First-principles data

alpha-quartz SiO2 (P3_221)
functional: DFT (PBEsol)
total energy with respect to the rutile-type structure: -59.09 meV per atom